WSi2 [I4/mmm], Ru_Si defect, rich limits set by the pure elements or spontaneous vacancies, ignoring other compounds by PBEsol on r2SCAN geometries (remark: not checked against measurements; may not be converged with the cell's size) -> Ru impurity formation energy in the W-rich limit, referenced to bulk Ru 2.57 eV, Ru impurity formation energy in the Si-rich limit, referenced to bulk Ru 3.24 eV